DFT results

Calculations on B6PBi3Sb2 [P3m1] (+2.4% uniaxial strain along [1-100]) with DFT-r2SCAN yield a theoretical bandgap energy of 0.00 eV.
With DFT-PBEsol, we obtain for RuCu3Ga5 [I-4m2] a theoretical bandgap energy of 0.00 eV.
With HSE06+D3(BJ), we obtain for As2SSe2 [C2/m] a theoretical bandgap energy of 1.11 eV. In experiments on As2SSe2 (amorphous), the optical gap is 1.62 eV (298 K, glass; edge at 15% transmission, 0.178 cm thick (absorption about 8 cm-1), optical transmission).
Calculations on LaLuAl2O6 [P-3m1] with DFT (LDA) yield a theoretical bandgap energy of 3.25 eV.
Calculations on CSe2 [P42/mnm] (at 3 GPa, started as P42/mnm) with GAM yield a theoretical bandgap energy of 1.52 eV.
With DFT-PBEsol, we obtain for Ta3Ag [Cmmm] (at 8 GPa) a theoretical bandgap energy of 0.00 eV.
With rMGGAC, we obtain for Ba2BiO3F [P4/nmm] a theoretical bandgap energy of 1.57 eV.
With vdW-DF3-opt1, we obtain for ordered PbZnSe1.75Te0.25 [P3m1] (remark: doubtful: the gap is so narrow that the bands may be crossed or inverted) a theoretical bandgap energy of 0.04 eV.
Calculations on K2TeI2Br2 [Pmmn] with DFT-HSE06 yield a theoretical bandgap energy of 2.46 eV.
Calculations on In2TiF6 [P-3m1] (+2.4% uniaxial strain along [1-100]) with WC yield a theoretical bandgap energy of 2.56 eV.
Calculations on Sc2S2Se [Immm] (+4.5% shear strain between [001] and [100]) with DFT-HSE06 yield a theoretical bandgap energy of 2.19 eV.
Calculations on ordered W0.5Mo0.5Se0.75Te1.25 [P3m1] (-3% biaxial strain in the (0001) plane) with HSE06@PBE yield a theoretical bandgap energy of 1.04 eV.
Calculations on Ta2Zn [Fmmm] (+2% uniaxial strain along [010], other dimensions held) with DFT-PBEsol yield a theoretical bandgap energy of 0.00 eV.
With r2SCAN+D4, we obtain for C6H8N2O2 [P21/c] a theoretical bandgap energy of 2.40 eV.
Calculations on OF2 [Pnma] (at 2 GPa) with HSE06+D3(BJ) yield a theoretical bandgap energy of 5.15 eV.
Calculations on ordered NaHgAs0.5P0.5 [P-4m2] with DFT-r2SCAN yield a theoretical bandgap energy of 0.00 eV.